Simulation summary

tetragonal Sc2SbTe(110) surface (space group No. 123), d_slab = 8.7 Å by DFT (r2SCAN) => surface formation energy 0.47 J/m²
orthorhombic La2OSe2(110) surface (space group No. 36), d_slab = 4.0 Å by HISS => calculated minimum direct energy gap 2.920 eV
rhombohedral intermetallic In6Al7(10-11) surface (space group No. 166), d_slab = 14.3 Å by DFT (PBEsol) => surface formation energy 0.72 J/m²
CuHgInTe3 (space group Cm), (010) surface, 6.7 Å film by HISS => calculated minimum direct energy gap 1.672 eV
tetragonal intermetallic Ru3CoAl4 (space group No. 139) by hybrid DFT (HSE06) => calculated bandgap energy 0.00 eV
cubic HInO2 (space group No. 198), Tl substitutional on In (TlIn), 1/8 substitution by DFT (PBEsol) => substitutional energy 2.37 eV
orthorhombic intermetallic ScZr4In (space group No. 65) by r²SCAN+SOC => DOS within ~0.2 eV of E_F 1.041 states/eV per atom
InAl5Sb6 (space group P3m1), neutral Al vacancy (site 1 of 5), 48-atom cell by AM05 => maximum local spin moment 0.160 Bohr magnetons